Relaxed structures from a DFT study of interstitial H near the interface of SiO2 on GaN(1-100)

They can include metastable forms and reference structures, such as a clean host or a free molecule. Learned potentials proposed many of the starting structures, and made any amorphous part.

A periodic cell (Ga80H5N80O70Si35, charge +1), relaxed in r2SCAN:
270
Lattice="12.7344 0 0 0 10.3688 0 -0.7418 0.9081 25.2844" pbc="T T T"
N 10.894 4.705 0.435
Ga 10.907 2.73 0.612
N 4.572 4.839 0.638
Ga 1.394 8.039 0.625
N 1.465 10.028 0.614
Ga 1.405 2.791 0.699
N 7.712 4.615 0.722
N 1.396 4.744 0.686
Ga 10.934 7.936 0.673
Ga 7.74 8.016 0.713
N 10.852 9.889 0.663
Ga 4.594 2.881 0.815
Ga 4.55 8.06 0.822
N 4.623 10.013 0.844
N 7.699 9.984 0.921
Ga 7.733 2.699 0.961
Ga 12.523 0.235 1.511
Ga 12.485 5.421 1.49
N 12.513 2.185 1.59
Ga 9.339 5.363 1.569
Ga 2.968 5.476 1.611
N 9.344 7.31 1.647
N 12.55 7.373 1.607
Ga 9.348 0.21 1.741
Ga 2.987 0.279 1.708
N 2.983 2.23 1.699
N 9.406 2.155 1.743
Ga 6.165 5.425 1.672
N 2.921 7.417 1.692
N 6.16 7.368 1.703
N 6.112 2.205 1.849
Ga 6.149 0.265 1.854
Ga 12.513 2.818 3.43
N 9.349 4.77 3.44
N 12.508 4.781 3.37
Ga 12.534 8.002 3.442
N 12.53 9.966 3.392
Ga 2.969 2.849 3.518
Ga 9.374 2.817 3.538
N 2.974 4.804 3.453
N 6.152 4.797 3.514
Ga 2.943 8.02 3.519
Ga 6.159 7.995 3.54
Ga 9.352 7.967 3.483
N 9.353 9.924 3.544
N 2.968 9.977 3.517
Ga 6.15 2.848 3.623
N 6.15 9.944 3.629
Ga 1.355 0.244 4.386
Ga 10.966 0.218 4.395
N 1.359 2.2 4.398
N 10.964 2.174 4.428
Ga 1.356 5.423 4.357
Ga 4.547 5.437 4.419
Ga 7.769 5.417 4.407
Ga 10.949 5.414 4.362
N 1.358 7.373 4.433
N 4.541 7.382 4.445
N 7.764 7.36 4.44
N 10.959 7.363 4.407
Ga 4.541 0.242 4.473
Ga 7.771 0.222 4.469
N 4.538 2.196 4.477
N 7.776 2.181 4.466
Ga 1.366 2.828 6.232
Ga 10.944 2.822 6.25
N 1.372 4.784 6.216
N 10.941 4.778 6.22
Ga 10.958 8.002 6.246
N 1.371 9.966 6.232
N 10.953 9.955 6.241
Ga 4.554 2.834 6.289
Ga 7.768 2.824 6.285
N 4.561 4.787 6.263
N 7.762 4.778 6.254
Ga 1.374 8.01 6.265
Ga 4.547 8.01 6.282
Ga 7.759 8.002 6.273
N 4.547 9.96 6.294
N 7.76 9.954 6.296
N 2.952 2.188 7.169
N 6.164 2.187 7.186
N 9.359 2.184 7.201
N 12.522 2.183 7.173
Ga -0.211 5.42 7.158
Ga 2.958 5.424 7.163
Ga 6.165 5.419 7.168
Ga 9.359 5.414 7.165
N -0.196 7.371 7.221
N 2.955 7.375 7.226
N 6.149 7.369 7.189
N 9.368 7.364 7.173
Ga -0.204 10.598 7.17
Ga 2.949 10.601 7.177
Ga 6.151 10.598 7.176
Ga 9.366 10.597 7.169
Ga -0.22 2.827 8.991
Ga 2.961 2.828 8.984
Ga 6.168 2.829 9.007
Ga 9.347 2.825 9.032
N -0.212 4.784 9.008
N 2.968 4.786 9.011
N 6.172 4.782 9.019
N 9.356 4.775 9.016
Ga 6.144 8.005 9.02
Ga 9.374 8.008 8.996
N -0.202 9.957 9.009
N 2.957 9.959 9.012
N 6.145 9.955 9.006
N 9.355 9.963 9.008
Ga -0.177 8.01 9.066
Ga 2.959 8.014 9.074
N 1.37 2.169 9.881
N 4.568 2.175 9.891
Ga 1.374 5.448 9.925
Ga 4.572 5.426 9.914
Ga 7.771 5.398 9.943
N 7.768 7.348 9.878
Ga 4.55 10.581 9.922
Ga 7.741 10.613 9.883
Ga 10.949 10.602 9.919
N 7.744 2.201 9.974
N 10.937 2.193 9.958
Ga 10.938 5.407 9.951
N 4.553 7.375 10.009
N 10.956 7.36 9.965
Ga 1.38 10.573 9.95
N 1.402 7.391 10.1
Ga 1.371 2.862 11.649
Ga 4.541 2.828 11.679
N 1.367 4.825 11.743
N 4.592 4.784 11.749
Ga 7.778 8.028 11.654
N 7.724 9.971 11.69
N 10.951 9.952 11.742
Ga 7.727 2.818 11.822
Ga 10.945 2.839 11.786
N 7.791 4.762 11.823
N 10.918 4.788 11.81
Ga 10.965 8.007 11.776
N 1.385 9.93 11.782
N 4.527 9.948 11.751
Ga 4.574 8.011 11.861
Ga 1.409 8.01 12.021
N 2.942 2.223 12.546
N -0.165 2.146 12.64
N 6.261 7.319 12.635
Ga 9.33 10.57 12.608
N 6.09 2.12 12.749
N 9.342 2.138 12.665
Ga 2.98 5.416 12.671
Ga 6.174 5.365 12.694
N 9.327 7.423 12.662
Ga -0.202 10.542 12.713
Ga 6.135 10.513 12.67
Ga 2.954 10.604 12.744
Ga -0.21 5.372 12.763
Ga 9.363 5.454 12.772
N -0.244 7.323 12.92
N 3.106 7.362 13.126
H 9.384 2.406 13.65
Si 2.877 2.873 14.176
O 2.926 4.458 14.182
O 6.1 9.526 14.214
O 9.156 9.766 14.211
H 2.879 10.293 14.226
Si 5.749 2.743 14.346
Si 0.024 2.772 14.264
O 6.198 4.326 14.31
O -0.217 4.353 14.278
Si 6.377 7.954 14.277
Si 9.223 8.171 14.273
O -0.239 9.617 14.294
Si 12.153 8.071 14.525
O 9.451 5.09 14.581
O 1.496 2.329 14.819
O 4.256 2.364 14.844
Si 3.638 7.464 14.899
O 7.835 7.577 14.915
O 5.221 7.037 14.958
O 10.607 7.741 14.968
O 11.64 1.94 15.083
H 7.117 4.391 15.395
O 6.588 2.036 15.511
O 3.713 8.903 15.682
O 0.183 7.363 15.751
O 2.849 6.443 15.864
Si 9.354 4.734 16.124
O 7.753 4.131 16.233
Si 11.327 2.308 16.615
O 10.211 3.465 16.577
Si 7.234 2.621 16.851
O 8.308 1.512 17.149
O -0.071 2.865 17.307
O 9.446 5.781 17.326
Si 3.874 9.169 17.29
O 10.797 1.028 17.438
Si 0.079 7.542 17.372
Si 2.778 6.417 17.496
O 0.341 9.118 17.614
O 2.743 10.283 17.616
O 1.232 6.561 17.952
O 3.607 7.722 17.982
O 5.26 9.653 18.005
O 6.422 3.052 18.142
O 11.428 7.178 18.099
Si 9.394 1.083 18.245
O 3.436 5.104 18.161
Si 1.395 9.983 18.469
Si 10.072 6.506 18.65
Si 0.411 2.541 18.823
O 9.004 10.042 18.83
O 0.744 0.979 18.979
O 1.681 3.434 19.1
O 8.932 7.526 19.144
O 9.446 2.269 19.34
O 4.2 2.829 19.345
Si 3.125 4.027 19.342
Si 5.772 2.582 19.564
Si 5.618 9.858 19.605
O 1.821 9.05 19.691
O 6.075 1.03 19.807
O 11.981 2.957 19.843
Si 8.54 8.905 19.87
O 10.414 5.587 19.954
O 6.922 8.981 20.051
Si 10.612 2.4 20.475
O 4.3 9.592 20.525
O 6.391 3.414 20.801
O 3.144 4.672 20.812
Si 2.907 8.785 20.839
O 3.314 7.239 20.872
O 10.882 0.895 20.958
O 8.158 5.336 21.183
O 5.48 5.833 21.228
O 9.414 9.091 21.233
Si 9.756 5.077 21.364
O 10.076 3.493 21.526
Si 3.878 5.903 21.526
Si 6.684 4.802 21.583
O 12.055 8.976 21.791
Si 10.711 9.901 21.817
O 2.061 9.126 22.16
O 10.353 5.772 22.728
Si 0.581 9.278 22.81
O 3.477 5.825 23.102
O 0.321 10.868 23.123
O 6.683 4.685 23.199
O 10.532 10.43 23.323
O 8.215 11.044 23.839
O 2.634 0.887 23.857
O 5.432 11.076 23.902
O 8.27 6.601 23.958
Si 9.877 6.47 24.127
O 5.627 6.83 24.146
O 0.545 8.42 24.174
Si 9.746 1.037 24.306
Si 1.098 1.284 24.274
Si 6.895 5.864 24.282
O 10.095 2.602 24.38
O 0.788 2.848 24.379
Si 4.034 6.635 24.378
O 10.435 7.934 24.384
Si 4.033 1.303 24.517
O 3.472 8.114 24.534
H 7.054 8.726 24.49
Si 6.864 1.173 24.563
O 4.077 2.899 24.556
O 6.962 2.746 24.68
H 0.685 5.994 25.005

A periodic cell (Ga80H5N80O70Si35, charge -1), relaxed in r2SCAN:
270
Lattice="12.7344 0 0 0 10.3688 0 -0.7418 0.9081 25.2844" pbc="T T T"
N 10.903 4.714 0.427
Ga 10.906 2.746 0.59
N 7.713 4.612 0.633
N 4.569 4.848 0.642
Ga 10.93 7.943 0.648
Ga 1.396 8.046 0.613
N 10.853 9.897 0.64
N 1.464 10.037 0.609
Ga 1.406 2.802 0.686
N 1.397 4.754 0.673
Ga 7.738 8.027 0.664
Ga 4.595 2.897 0.799
Ga 4.556 8.064 0.803
N 4.622 10.019 0.829
Ga 7.731 2.723 0.911
N 7.698 10.004 0.883
Ga 12.518 0.244 1.49
Ga 9.315 5.365 1.495
Ga 12.478 5.43 1.466
N 12.512 2.193 1.576
Ga 6.195 5.427 1.604
Ga 2.973 5.485 1.594
N 9.335 7.319 1.616
N 12.549 7.382 1.594
Ga 9.343 0.22 1.707
Ga 2.989 0.287 1.691
N 2.982 2.237 1.688
N 9.401 2.161 1.713
N 2.923 7.427 1.683
N 6.17 7.377 1.677
Ga 6.154 0.276 1.825
N 6.117 2.212 1.824
Ga 12.511 2.827 3.411
N 2.97 4.813 3.44
N 9.344 4.781 3.399
N 12.507 4.789 3.352
Ga 9.348 7.971 3.449
Ga 12.531 8.01 3.423
N 12.528 9.975 3.376
Ga 9.369 2.829 3.502
Ga 2.968 2.858 3.501
N 6.158 4.809 3.475
Ga 2.943 8.028 3.503
Ga 6.164 8 3.509
N 9.351 9.931 3.516
N 2.967 9.986 3.504
Ga 6.154 2.86 3.592
N 6.152 9.951 3.604
Ga 1.351 5.431 4.338
Ga 10.939 5.42 4.33
Ga 7.772 0.23 4.444
Ga 10.96 0.225 4.372
Ga 1.352 0.251 4.368
N 1.357 2.207 4.382
N 7.776 2.189 4.444
N 10.958 2.183 4.406
Ga 4.556 5.444 4.387
Ga 7.77 5.423 4.374
N 1.356 7.382 4.418
N 4.545 7.39 4.424
N 7.765 7.368 4.419
N 10.954 7.37 4.386
Ga 4.545 0.25 4.451
N 4.542 2.205 4.455
Ga 1.363 2.834 6.217
Ga 10.939 2.829 6.229
N 1.363 4.79 6.195
N 4.562 4.796 6.235
N 7.762 4.785 6.226
N 10.935 4.785 6.194
Ga 10.954 8.006 6.226
N 1.368 9.972 6.215
N 10.95 9.961 6.22
Ga 4.556 2.842 6.268
Ga 7.768 2.831 6.263
Ga 1.371 8.016 6.25
Ga 4.549 8.016 6.262
Ga 7.759 8.008 6.252
N 4.548 9.967 6.273
N 7.76 9.96 6.273
N 2.952 2.193 7.146
Ga 2.954 5.429 7.134
Ga 6.167 5.424 7.147
Ga 9.356 5.418 7.148
Ga 12.515 5.423 7.143
N 6.165 2.193 7.165
N 9.356 2.189 7.182
N 12.517 2.188 7.155
N -0.201 7.375 7.204
N 2.955 7.382 7.203
N 6.15 7.375 7.17
N 9.366 7.37 7.157
Ga -0.208 10.602 7.155
Ga 2.95 10.607 7.16
Ga 6.153 10.604 7.16
Ga 9.364 10.602 7.154
Ga -0.225 2.828 8.98
Ga 2.962 2.83 8.968
Ga 6.167 2.834 8.993
Ga 9.342 2.827 9.02
N -0.224 4.785 8.991
N 2.955 4.788 8.971
N 6.171 4.787 8.992
N 9.352 4.778 8.996
Ga 6.144 8.009 9.008
Ga 9.371 8.009 8.986
N -0.205 9.957 8.991
N 2.957 9.963 8.992
N 6.146 9.959 8.985
N 9.354 9.965 8.989
Ga -0.181 8.008 9.056
Ga 2.957 8.017 9.058
N 1.369 2.167 9.858
N 4.567 2.177 9.869
N 10.932 2.191 9.942
Ga 1.369 5.445 9.907
Ga 4.559 5.431 9.877
Ga 7.769 5.397 9.939
N 7.766 7.351 9.863
Ga 1.38 10.571 9.937
Ga 4.552 10.584 9.91
Ga 7.739 10.616 9.877
Ga 10.946 10.6 9.911
N 7.742 2.203 9.957
Ga 10.927 5.403 9.954
N 4.55 7.382 9.985
N 10.952 7.357 9.952
N 1.401 7.389 10.08
Ga 1.378 2.855 11.637
Ga 7.777 8.022 11.649
Ga 4.556 2.832 11.672
N 1.359 4.818 11.716
N 4.562 4.79 11.681
N 4.534 9.946 11.731
N 10.949 9.939 11.726
N 7.724 9.968 11.677
Ga 7.713 2.823 11.822
Ga 10.94 2.836 11.78
N 7.786 4.765 11.802
N 10.901 4.783 11.809
Ga 10.958 7.989 11.776
N 1.388 9.918 11.761
Ga 4.574 8.011 11.855
Ga 1.414 7.997 12.021
N 2.951 2.21 12.519
N -0.163 2.129 12.606
N 9.338 2.136 12.649
N 6.254 7.322 12.614
Ga 9.328 10.571 12.598
N 6.093 2.127 12.735
Ga 2.982 5.399 12.657
Ga 6.146 5.365 12.661
N 9.323 7.408 12.656
Ga -0.201 10.529 12.697
Ga 6.136 10.535 12.672
Ga 2.962 10.599 12.725
Ga -0.215 5.349 12.755
Ga 9.338 5.424 12.833
N -0.242 7.303 12.905
N 3.102 7.348 13.121
H 9.369 2.406 13.635
Si 0.026 2.732 14.245
Si 2.888 2.845 14.164
O 2.867 4.432 14.155
O 5.986 4.396 14.189
O 6.095 9.525 14.194
O 9.171 9.763 14.195
H 2.895 10.259 14.201
Si 5.76 2.823 14.349
O -0.205 4.314 14.254
Si 6.377 7.953 14.264
Si 9.225 8.168 14.265
O -0.213 9.591 14.269
Si 12.161 8.051 14.518
O 9.422 5.033 14.613
O 1.502 2.272 14.774
O 4.267 2.34 14.822
O 5.223 7.053 14.949
Si 3.641 7.446 14.916
O 7.835 7.592 14.898
O 10.614 7.738 14.946
O 11.634 1.879 15.03
O 6.665 2.14 15.46
O 0.184 7.339 15.743
O 3.695 8.886 15.698
O 2.885 6.404 15.883
Si 9.332 4.687 16.191
Si 11.35 2.257 16.578
O 10.347 3.486 16.56
O 7.87 4.123 16.555
Si 7.261 2.673 16.871
O 8.284 1.47 17.131
O 0.027 2.717 17.198
O 9.651 5.824 17.288
Si 3.914 9.145 17.308
O 10.79 1.005 17.426
Si 0.119 7.564 17.368
Si 2.806 6.386 17.524
O 0.439 9.145 17.518
O 2.824 10.29 17.661
O 1.252 6.556 17.938
O 3.619 7.704 17.996
O 5.313 9.586 18.009
O 6.298 2.842 18.125
Si 9.368 1.061 18.216
O 3.454 5.095 18.227
O 11.498 7.29 18.174
Si 1.445 9.984 18.456
Si 0.44 2.51 18.749
Si 10.163 6.505 18.664
O 9.02 10.005 18.809
O 0.807 0.968 19.004
O 1.648 3.473 19.046
O 8.991 7.491 19.16
O 9.42 2.219 19.349
O 4.125 2.744 19.369
Si 3.113 3.984 19.378
Si 5.715 2.509 19.601
Si 5.624 9.77 19.627
O 11.953 2.931 19.687
H 6.752 5.334 19.689
O 1.786 9.015 19.673
O 5.974 0.943 19.909
Si 8.567 8.87 19.853
O 10.54 5.595 19.969
O 6.955 8.928 20.057
Si 10.634 2.383 20.42
O 4.305 9.377 20.509
O 6.296 3.338 20.845
Si 2.855 8.693 20.823
O 10.951 0.888 20.927
O 3.09 4.566 20.875
O 3.029 7.112 20.904
Si 6.684 4.951 21.148
O 9.431 9.101 21.223
O 8.316 5.342 21.321
O 5.322 5.948 21.337
Si 9.868 5.069 21.381
O 10.22 3.48 21.512
Si 3.759 5.849 21.575
O 12.062 8.968 21.793
Si 10.728 9.908 21.787
O 2.062 9.168 22.143
O 10.491 5.755 22.765
Si 0.588 9.284 22.799
O 6.67 4.751 22.967
O 0.309 10.87 23.127
O 3.342 5.807 23.165
O 10.53 10.444 23.294
O 8.215 11.067 23.819
O 2.626 0.89 23.851
O 8.293 6.605 23.948
O 5.424 11.085 23.884
Si 6.888 5.821 24.098
Si 9.896 6.47 24.095
O 5.613 6.822 24.145
O 0.559 8.427 24.167
Si 9.75 1.05 24.276
Si 1.094 1.29 24.265
O 10.107 2.61 24.37
O 0.783 2.853 24.372
Si 4.024 6.629 24.36
O 10.45 7.938 24.377
H 7.049 8.739 24.443
Si 6.859 1.206 24.52
Si 4.028 1.311 24.498
O 4.057 2.904 24.549
O 3.469 8.117 24.529
O 6.941 2.779 24.629
H 0.692 5.998 24.99

A periodic cell (Ga80H5N80O70Si35, charge +1), relaxed in r2SCAN:
270
Lattice="12.7344 0 0 0 10.3688 0 -0.7418 0.9081 25.2844" pbc="T T T"
N 10.895 4.708 0.421
Ga 10.911 2.734 0.609
N 4.577 4.845 0.638
Ga 1.393 8.038 0.638
N 10.852 9.892 0.645
N 1.475 10.026 0.606
Ga 1.409 2.791 0.691
N 7.713 4.614 0.709
N 1.399 4.745 0.68
Ga 10.933 7.935 0.66
Ga 7.743 8.016 0.707
Ga 4.598 2.885 0.817
Ga 4.553 8.062 0.826
N 4.636 10.018 0.825
N 7.7 9.99 0.905
Ga 7.739 2.704 0.971
Ga 12.527 0.236 1.508
Ga 12.487 5.421 1.488
N 12.517 2.186 1.58
Ga 9.342 5.366 1.564
Ga 2.968 5.476 1.615
N 9.344 7.314 1.636
N 12.544 7.374 1.601
Ga 9.354 0.212 1.739
Ga 2.994 0.282 1.705
N 2.987 2.232 1.691
N 9.412 2.156 1.739
Ga 6.171 5.429 1.676
N 2.926 7.419 1.689
N 6.165 7.372 1.697
N 6.115 2.208 1.845
Ga 6.153 0.27 1.854
Ga 12.516 2.819 3.428
N 2.975 4.806 3.449
N 9.352 4.772 3.43
N 12.508 4.782 3.361
Ga 12.532 8.004 3.441
N 12.532 9.968 3.381
Ga 9.378 2.82 3.539
Ga 2.971 2.851 3.517
N 6.156 4.799 3.508
Ga 2.946 8.022 3.522
Ga 6.163 7.997 3.542
Ga 9.354 7.968 3.482
N 9.355 9.926 3.535
N 2.973 9.979 3.508
Ga 6.152 2.85 3.626
N 6.154 9.947 3.621
Ga 1.357 0.245 4.384
Ga 10.968 0.219 4.394
N 1.361 2.201 4.39
N 10.968 2.176 4.423
Ga 1.355 5.425 4.357
Ga 4.55 5.439 4.42
Ga 7.773 5.419 4.409
Ga 10.95 5.415 4.363
N 1.358 7.376 4.426
N 4.544 7.385 4.439
N 7.767 7.363 4.435
N 10.96 7.365 4.403
Ga 4.544 0.245 4.474
Ga 7.775 0.225 4.47
N 4.54 2.199 4.471
N 7.78 2.184 4.46
Ga 1.366 2.83 6.232
N 1.367 4.786 6.207
N 7.766 4.78 6.247
N 10.942 4.78 6.214
N 1.372 9.968 6.224
N 10.956 9.957 6.235
Ga 4.556 2.837 6.289
Ga 7.772 2.826 6.287
Ga 10.947 2.824 6.252
N 4.562 4.791 6.255
Ga 1.373 8.013 6.266
Ga 4.55 8.013 6.285
Ga 7.763 8.005 6.276
Ga 10.959 8.003 6.25
N 4.55 9.963 6.288
N 7.763 9.956 6.29
N -0.21 2.186 7.171
N 2.953 2.19 7.16
N 6.167 2.19 7.178
N 9.362 2.186 7.196
Ga 2.954 5.428 7.155
Ga 6.169 5.422 7.168
Ga 9.362 5.415 7.17
Ga 12.521 5.421 7.164
N -0.196 7.373 7.22
N 2.956 7.38 7.218
N 6.152 7.372 7.184
N 9.37 7.366 7.173
Ga -0.202 10.599 7.171
Ga 2.951 10.604 7.177
Ga 6.155 10.601 7.178
Ga 9.369 10.599 7.172
Ga -0.219 2.829 8.997
Ga 2.963 2.832 8.981
Ga 6.171 2.833 9.006
Ga 9.349 2.826 9.035
N -0.217 4.786 9.01
N 2.959 4.79 8.99
N 6.174 4.786 9.009
N 9.358 4.776 9.013
Ga 6.148 8.01 9.023
Ga 9.375 8.009 9.003
N -0.201 9.958 9.005
N 2.959 9.964 9.007
N 6.149 9.959 9.002
N 9.358 9.964 9.005
Ga -0.177 8.01 9.073
Ga 2.959 8.02 9.074
N 1.374 2.172 9.878
N 4.568 2.179 9.878
Ga 1.374 5.449 9.927
Ga 4.563 5.435 9.894
N 7.769 7.351 9.879
Ga 4.554 10.588 9.922
Ga 7.744 10.614 9.89
Ga 10.95 10.602 9.925
N 7.746 2.202 9.966
N 10.939 2.193 9.959
Ga 7.773 5.399 9.95
Ga 10.932 5.405 9.969
N 4.554 7.385 10
N 10.957 7.359 9.97
Ga 1.382 10.576 9.95
N 1.405 7.394 10.099
Ga 4.556 2.843 11.672
Ga 1.384 2.866 11.652
N 1.368 4.83 11.741
N 4.568 4.8 11.703
Ga 7.78 8.022 11.664
N 10.952 9.945 11.742
N 4.534 9.954 11.747
N 7.728 9.968 11.693
Ga 7.721 2.825 11.823
Ga 10.945 2.841 11.793
N 7.791 4.767 11.813
N 10.909 4.789 11.828
Ga 10.96 7.997 11.789
N 1.389 9.931 11.778
Ga 4.582 8.02 11.861
Ga 1.413 8.012 12.028
N 2.958 2.231 12.543
N -0.157 2.144 12.633
N 6.255 7.325 12.636
Ga 9.331 10.574 12.613
N 6.092 2.133 12.728
N 9.342 2.139 12.661
Ga 2.989 5.412 12.676
Ga 6.156 5.366 12.675
N 9.326 7.405 12.676
Ga -0.201 10.542 12.709
Ga 6.139 10.538 12.677
Ga 2.963 10.616 12.734
Ga -0.209 5.366 12.767
Ga 9.342 5.423 12.834
N -0.236 7.32 12.932
N 3.108 7.372 13.138
H 9.368 2.418 13.644
Si 2.908 2.87 14.183
O 6.027 4.393 14.216
O 2.908 4.46 14.191
O 6.104 9.536 14.211
O 9.181 9.764 14.214
H 2.874 10.29 14.211
Si 0.049 2.764 14.257
Si 5.769 2.823 14.329
O -0.188 4.345 14.278
Si 6.383 7.963 14.275
Si 9.227 8.168 14.278
O -0.237 9.619 14.293
Si 12.152 8.075 14.531
O 9.403 4.98 14.62
O 1.52 2.31 14.805
O 4.287 2.357 14.849
Si 3.642 7.496 14.901
O 7.837 7.595 14.921
O 5.217 7.089 14.987
O 10.612 7.728 14.97
O 11.669 1.931 15.084
O 6.692 2.088 15.411
O 3.702 8.948 15.699
O 0.179 7.411 15.79
O 2.857 6.492 15.897
Si 9.335 4.678 16.194
Si 11.417 2.322 16.621
O 7.892 4.059 16.612
O 10.393 3.54 16.651
Si 7.356 2.567 16.781
O 8.416 1.396 17.001
O 0.083 2.787 17.273
O 9.567 5.867 17.266
Si 3.867 9.226 17.289
Si 0.08 7.626 17.4
O 10.905 1.05 17.488
Si 2.787 6.486 17.521
O 0.351 9.21 17.622
O 2.759 10.342 17.659
O 1.254 6.67 17.993
O 3.661 7.778 18.005
O 6.418 2.582 18.105
O 5.244 9.759 18.07
Si 9.441 1.042 18.166
O 3.414 5.171 18.227
O 11.456 7.294 18.194
Si 1.404 10.039 18.503
Si 10.104 6.525 18.631
Si 0.418 2.558 18.833
O 9.05 9.995 18.766
O 0.817 1.024 19.107
O 4.154 2.831 19.243
O 1.619 3.524 19.2
O 8.914 7.491 19.166
O 9.367 2.189 19.317
Si 3.091 4.057 19.357
Si 5.709 2.632 19.504
O 11.895 2.974 19.736
O 1.829 9.06 19.694
Si 5.567 9.718 19.651
Si 8.594 8.9 19.839
O 10.431 5.595 19.94
O 6.96 9.038 20.064
O 5.883 1.025 20.157
Si 10.561 2.389 20.411
O 4.312 9.429 20.61
O 6.342 3.467 20.719
O 3.199 7.13 20.827
O 10.906 0.909 20.933
O 3.249 4.566 20.871
Si 2.848 8.689 20.856
H 5.997 1.053 21.125
O 8.155 5.343 21.147
O 5.481 5.896 21.215
O 9.42 9.122 21.218
Si 9.76 5.077 21.332
O 10.031 3.48 21.47
Si 3.876 5.874 21.542
Si 6.679 4.851 21.552
O 12.049 8.972 21.79
Si 10.725 9.924 21.802
O 2.042 9.049 22.184
O 10.349 5.754 22.71
Si 0.562 9.252 22.829
O 3.477 5.831 23.11
O 0.334 10.848 23.123
O 6.661 4.679 23.158
O 10.533 10.452 23.304
O 2.647 0.891 23.831
O 5.445 11.116 23.849
O 8.211 11.068 23.81
O 8.266 6.572 23.924
Si 9.873 6.461 24.111
O 5.631 6.821 24.129
O 0.519 8.4 24.191
Si 9.748 1.051 24.295
Si 1.109 1.277 24.269
Si 6.891 5.845 24.269
O 10.09 2.616 24.368
O 0.796 2.841 24.369
Si 4.041 6.64 24.388
O 10.41 7.936 24.361
Si 4.037 1.314 24.508
O 4.08 2.91 24.549
O 3.487 8.124 24.527
H 7.054 8.729 24.48
Si 6.872 1.191 24.564
O 6.965 2.764 24.676
H 0.688 6 25.002
